Computed values

According to a collision-limit estimate on ωB97M-V//PBE0-D3(BJ), the gas-phase reaction Zn(iPr)2 → Zn(iPr) + iPr (remark: not checked against measurements) has an upper limit of log10 k∞ (k∞ in s⁻¹) at 200 °C of -7.5, an upper limit of log10 k∞ (k∞ in s⁻¹) at 300 °C of -2.7 and an upper limit of log10 k∞ (k∞ in s⁻¹) at 400 °C of 0.7.
At the r2SCAN+rVV10 level, one NH3 molecule on free-standing monolayer h-BN with a six-atom hole (one ring) whose 6 rim atoms each carry one H (at the transition state for passing through) (remark: the gas bonds to the opening on its way, and may stay there; the molecule can also react with the sheet) shows a centre-of-mass height above the mid-plane of the sheet of 0.05 Å, a lateral distance of the center of mass from the defect center of 0.12 Å, an acute angle between the line from the molecule's N to the mean of its H and the sheet's normal of 55 degrees, a net Bader charge on the molecule of 0.02 e, a shortest N(molecule)–H(sheet) distance of 1.80 Å and a shortest distance from the molecule's H to the sheet's H of 1.54 Å.
At the ωB97M-V/SMD//B3LYP-D4 with no outer waters level, Cu(NH₃)₃(H₂O)₂²⁺ (aq) (square pyramidal, doublet) shows a q_IAO(Cu) of 1.38 e, an average intrinsic atomic orbital (IAO) charge per ammonia ligand of 0.17 e, a mean q_IAO per H₂O ligand of 0.06 e, a most positive IAO partial charge among the hydrogen atoms of 0.436 e and a spin population on Cu of 0.70.
According to PBEsol ΔSCF on r2SCAN+rVV10 geometries, a surface Ru atom (bonded to 6 Al and 4 Ru, and to 2 C of the adsorbate; 0.1 Å above the adsorbate-free surface's top heavy atom) beside intact adsorbed acetylacetone (enol) on clean (110)-oriented RuAl surface (coverage 1.00 per nm²) (remark: its lab check passed, but had no case like this; its calibration, in a metal, may not carry over) has a Ru 3d5/2 core-level binding energy relative to E_F (calibrated against one experimental peak) of 278.88 eV.
At the transition-state theory on optB88-vdW//r2SCAN+rVV10 level, methoxo(methyl)bis(methylcyclopentadienyl)hafnium adsorbed on a full inhibitor layer of butanal (bound by butanal → C4H8O*; 0.9 per nm²) on amorphous Si₃N₄ with surface densities of 4.3 NH₂ and 4.3 NH per nm² (1.16 nm² cell) (remark: not checked against measurements; one patch of a glass that a learned potential made; the slab has a lower form; with estimated vibrations) shows an Arrhenius desorption activation energy of the intact molecule at 250 °C of 1.29 eV, a base-10 logarithm of the rate constant for desorption of the intact molecule in s⁻¹ at 150 °C of 3.4, a base-10 logarithm of the rate constant for desorption of the intact molecule in s⁻¹ at 250 °C of 6.3 and a base-10 logarithm of the rate constant for desorption of the intact molecule in s⁻¹ at 350 °C of 8.3.
At the r2SCAN ΔSCF on r2SCAN+rVV10 geometries level, an O atom (in O2Ru; bonded to Ru, and to Ru of the surface) of reacted RuO4 (split into O2Ru (on Ru) and 2 × O (on Ru)) on bare Ru(0001) surface (coverage 0.99 per nm²) (remark: not checked against measurements; other products may be lower) shows an O 1s binding energy shift relative to O bonded to Ru in gas-phase RuO₄ (work function of the adsorbate-free surface added) of -4.65 eV, an O 1s initial-state shift vs. Ru-bound O in RuO₄(g), adsorbate-free surface work function added of -1.28 eV and an electronic relaxation part of the work-function-corrected oxygen 1s XPS shift vs. O attached to Ru in RuO₄ vapour (Φ of the adsorbate-free surface added) of -3.37 eV.
According to DFT (PBEsol), Cl substituting for Al at the coincidence interface of Al-terminated θ-CuAl2(001) with Ti(0001) (one solute atom per 1.08 nm², matched at 3:15 surface cells, rotated by 15°, Ti strained by 0.1% and -3.6%) (remark: the same calculation in r2SCAN missed its lab check; an idealized interface, with no sites tried inside the Ti; the partner has distorted; the interface was relaxed in a higher electronic state; the conductor would break within itself first) has a solute-induced change in the work of separation per solute atom in the Rice-Wang model, solute on the CuAl₂ side after fracture (negative = embrittling) of -1.33 eV.
According to r2SCAN-D4//ωB97X-D3(BJ), dissociative electron capture by FeH to give Fe + H⁻ in the gas phase (remark: not checked against measurements) has a 0 K thermochemical threshold energy of 1.63 eV.
At the r2SCAN meta-GGA level, an O atom (bonded to 2 In and 2 Zn; 3.61 Å from the defect) at interstitial H (charge +1; as a hydroxyl; nearest metals Zn at 2.7 Å, In at 2.7 Å, In at 2.9 Å, Zn at 3.0 Å and In at 3.2 Å) in amorphous indium-zinc oxide (2:1 In:Zn) (remark: not checked against measurements; a learned potential made the glass; without the cell's charged background, about 0.2 eV higher per unit of positive charge; with the core hole its sign may differ) shows an initial-state chemical shift of the O 1s binding energy from its mean in the defect-free film of 0.00 eV and an O 1s BE shift (initial state only, same atom, defective minus pristine) of -0.07 eV.
At the a collision-limit estimate on r2SCAN-D4//PBE0-D3(BJ) level, the gas-phase reaction IrCp(CO)(py) → IrCp(py) + CO (py: pyridine) (remark: not checked against measurements) shows an upper limit of log10 k∞ (k∞ in s⁻¹) at 200 °C of -1.3, an upper limit of log10 k∞ (k∞ in s⁻¹) at 300 °C of 1.9 and an upper limit of log10 k∞ (k∞ in s⁻¹) at 400 °C of 4.2.
According to LAK on r2SCAN geometries, an O atom (bonded to 2 Ga and 1 Zn at 1.84 to 2.00 Å) in a-In–Ga–Zn–O with cation ratio In:Ga:Zn = 1:3:2 (defect-free, quenched sample 7) (remark: such values missed their lab check; a learned potential made the glass) has a ¹⁷O C_Q of 3.86 MHz.
According to ωB97M(2)//PBE0-D3(BJ), the gas-phase reaction NiCp2 + NH3 → NiCp(NH2) + CpH (remark: not checked against measurements) has a reaction enthalpy at 298 K of 149.0 kJ/mol.
According to transition-state theory on rev-vdW-DF2//r2SCAN+rVV10, the reaction OH* → O* + H* (ligand's decomposition on a metal; following H2O → OH* + H) on bare Mo(110) (1.12 nm² cell) has a log10 k (k in s⁻¹) at 100 °C of 6.3, a log10 k (k in s⁻¹) at 200 °C of 7.7, a log10 k (k in s⁻¹) at 300 °C of 8.7 and a log10 k (k in s⁻¹) at 400 °C of 9.3.
According to HSE06 hybrid DFT, an O vacancy with 2 N in place of 2 O beside it near the interface of amorphous SiO2 on amorphous InGaZnO4 (0.8 Å into the amorphous InGaZnO4 from interface 1) (remark: one site in one model; a metastable level; includes a wider rearrangement of the stack; this method missed its lab check) has a +1/0 CTL referenced to the VBM of amorphous InGaZnO₄ of 1.26 eV.
At the optB86b-vdW on r2SCAN geometries level, Ag dissolved in titanium mononitride (space group Fm3̄m) (rich limits set by the pure elements or spontaneous vacancies, ignoring other compounds) (remark: the same calculation in r2SCAN missed its lab check) shows an equilibrium activation energy for diffusion by the Ti vacancy mechanism, relative to its most stable site (Ti-rich limit) of 6.05 eV, an activation energy for N-vacancy-mediated diffusion at equilibrium under Ti-rich conditions, referenced to the most stable site of 3.46 eV, an activation energy for Ti-vacancy-mediated diffusion at equilibrium under N-rich conditions, referenced to the most stable site of 3.34 eV and an equilibrium activation energy for diffusion by the N vacancy mechanism, relative to its most stable site (N-rich limit) of 10.81 eV.
According to DFT (PBEsol), NiGa₅ (space group I4/mcm) (r2SCAN structure) has a ⟨v_F⟩ of 9.26 ×10⁵ m/s.